Simulation summary

formula & space group & system & functional & remark & result \\
\hline
CoTi & - & (110) film, about 8 Å thick & DFT (LDA) & - & density of states within about 0.2 eV of the Fermi energy 0.918 states/eV per atom; maximum local spin moment 0.000 μB \\
monoclinic TiSnSSe$_3$ & Pm & - & PBE+D3(BJ) & - & density of states within about 0.2 eV of the Fermi energy 0.266 states/eV per atom; arithmetic mean of the Voigt and Reuss shear moduli 16.92 GPa; Young's modulus (Voigt–Reuss–Hill average) 43.43 GPa; Poisson's ratio ν$_H$ in the Hill approximation 0.283 \\
hexagonal intermetallic IrPtAu$_2$ & P-6m2 & (11-20)-oriented surface, 8.3 Å film & DFT-r2SCAN & doubtful & density of states within about 0.2 eV of the Fermi energy 1.047 states/eV per atom \\
PtNi2 & - & (110) film, about 8 Å thick ({100} on the underlying cubic axes), with Au for the outermost Pt & DFT-PBEsol & - & density of states within about 0.2 eV of the Fermi energy 1.605 states/eV per atom; spin polarization near E$_F$ -72.57 %; maximum local spin moment 0.686 μB \\
monoclinic intermetallic NiAl$_3$ & C2/m & (0 1 0)-oriented surface, 4.2 Å film & DFT (LDA) & doubtful: the average over energy may be far from the value at the Fermi level itself, and can even change the other way & density of states within about 0.2 eV of the Fermi energy 0.465 states/eV per atom \\
PdPtTe2 & R3m & (11-20) surface, 8.0 Å film & DFT-PBE & - & density of states within about 0.2 eV of the Fermi energy 0.616 states/eV per atom \\
tetragonal intermetallic Ta$_2$Co & I4/mcm & (1 0 1)-oriented surface, 9.7 Å film & revPBE & - & density of states within about 0.2 eV of the Fermi energy 1.074 states/eV per atom \\
intermetallic MnCoPtNi & - & (110)-oriented film, about 8 Å thick (on the ordered crystal's own axes) & AM05 & - & density of states within about 0.2 eV of the Fermi energy 1.162 states/eV per atom; spin polarization near E$_F$ -34.65 %; maximum local spin moment 3.718 μB \\
trigonal platinum copper gallium arsenide PtCuGaAs & P3m1 & (11-20)-oriented surface, 7.6 Å film & DFT-PBE & - & density of states within about 0.2 eV of the Fermi energy 0.409 states/eV per atom \\
orthorhombic intermetallic NbW$_2$ & Fmmm & (1 0 0)-oriented surface, 4.8 Å film & DFT-PBEsol & - & density of states within about 0.2 eV of the Fermi energy 1.387 states/eV per atom \\
hexagonal intermetallic LaTiAl$_4$ & P6/mmm & - & DFT-PBEsol & - & density of states within about 0.2 eV of the Fermi energy 0.607 states/eV per atom \\
tetragonal titanium cobalt nickel silicide TiCoNiSi$_6$ & I4mm & (1 0 0)-oriented surface, 5.4 Å film & DFT (LDA) & - & density of states within about 0.2 eV of the Fermi energy 0.494 states/eV per atom \\